| Formula | Space group | System | Theory | Remark | Result | experiment |
|---|---|---|---|---|---|---|
| Sc5GeS4 | I4/m | (110) surface, 11.7 Å film | PET-OMat-S (machine-learned potential) | - | surface energy σ 0.75 J/m2 | - |
| InSb₂O₄Br | P4/mmm | - | revTPSS | - | calculated energy gap 0.81 eV | - |
| (100)-oriented BaCaCuO₃ surface | C2/m | film 12.4 angstroms in thickness | PBEsol | - | DOS near E_F (about ±0.2 eV) 0.113 states/eV per atom | - |
| SrScAs | P4/nmm | (101) surface, 11.6 Å film | HSE06 | doubtful: it includes the strain energy of another functional's geometry | surface energy σ 0.71 J/m2 | - |
| LaCuO₃ | R3̄c | - | r2SCAN | - | lattice parameter a 5.496 Å; lattice constant c 13.16 Å; density ρ 7.247 g/cm³; ⟨d_NN⟩ 2.053 Å; mean La–neighbor distance (9 nearest neighbors) 2.637 Å | a = 5.499, c = 13.217 Å (trigonal) |
| Sc2S3 | P-3m1 | sheet, 3 layers | HSE06+D3 | - | calculated energy gap 2.77 eV | bulk Sc2S3 (Fddd): band gap 2.8 eV |
| (110)-oriented GaAl₂P₃ surface | C222₁ | film 5.2 angstroms in thickness | HISS | - | E_vac − E_VBM 6.54 eV | - |
| α-NbPd₃ | - | Cr incorporated on the Pd sublattice (site 2 of 2), sublattice concentration 1/27 | PET-OMat-S (machine-learned potential) | - | energy of substitution 1.30 eV | - |
| Hf2NbAg | P4/mmm | (110) surface, 9.5 Å film | HSE06 | - | calculated energy gap 0.00 eV | - |
| MgHfBi | I4/mmm | Ti incorporated on the Hf sublattice, sublattice concentration 1/10 | r2SCAN | - | energy of substitution 0.03 eV | - |
| CoCuCr₂O₈ | C2/m | - | BEEF-vdW | doubtful: it includes the strain energy of another functional's geometry | energy relative to the composition-weighted average of CuCrO₄ and CoCrO₄ in their Cmcm forms -40.87 meV atom⁻¹ | - |
| MnRhCoZn | F-43m | (110) surface, 8.2 Å film | r2SCAN | - | net magnetization 1.50 μ_B/atom | - |
| YAgS₂ | P2₁2₁2₁ | - | GAM | - | calculated largest spacing between adjacent energy levels near the Fermi level 1.768 eV; calculated ε(lowest unoccupied) − ε(highest occupied) 1.768 eV | - |
| (100)-oriented Rb₂NiBr₅ surface | I4mm | film 18.6 angstroms in thickness | HSE06 | - | calculated energy gap 1.04 eV | - |
| (001)-oriented Co₅Pt₂ surface | C2/m | film 11.4 angstroms in thickness | r2SCAN | - | DOS near E_F (about ±0.2 eV) 0.769 states/eV per atom; spin polarisation near the Fermi level -65.60 %; highest spin moment of any atom 2.237 Bohr magnetons | - |
| Nb₄VGa₃ | I4/mcm | - | r2SCAN | - | ΔH_f -0.40 eV atom⁻¹ | - |